{"compound": "V₂PdCu", "space_group": "P4/mmm", "system": "shear strain of +1.5% between the [001] and [110] directions", "method": "HSE06", "density of states within about 0.2 eV of the Fermi level [states/eV per atom]": 0.598, "mean Fermi velocity [10⁵ m/s]": 4.268, "energy relative to the unstrained cell [meV/atom]": 1.056, "shear stress [GPa]": 1.712}
{"compound": "RhAgP₂O₈", "space_group": "C2/m", "system": "+2% equibiaxial strain in (001)", "method": "PBEsol", "remark": "doubtful", "energy relative to the unstrained cell [meV/atom]": 4.661, "mean in-plane stress, positive in tension [GPa]": 3.436}
{"compound": "Ta₇Ru", "space_group": "Im3̄m", "method": "PET-OMat-S (machine-learned potential)", "remark": "without LO-TO splitting", "highest zone-center phonon frequency [cm⁻¹]": 180}
{"compound": "SiSn", "space_group": "P3m1", "method": "r2SCAN+SOC", "volume [Å³ per atom]": 27.3}
{"compound": "TeI₄", "space_group": "I4₁/amd", "system": "+0.75% [001] uniaxial strain", "method": "PET-MAD-S 1.6+D3(BJ) (machine-learned potential)", "energy relative to the unstrained cell [meV/atom]": 0.118, "uniaxial stress, positive in tension [GPa]": 0.125}
{"compound": "RbPtO₆I", "space_group": "P3̄1m", "method": "LDA", "remark": "doubtful: it includes the strain energy of another functional's geometry", "energy relative to the P312 order [meV/atom]": 141.7}
{"compound": "hexagonal ZrO", "space_group": "P-62m", "method": "r2SCAN", "density of states within about 0.2 eV of the Fermi level [states/eV per atom]": 0.029}
{"compound": "KHgS", "space_group": "C2/m", "method": "PBEsol", "formation energy [eV per atom]": -0.68}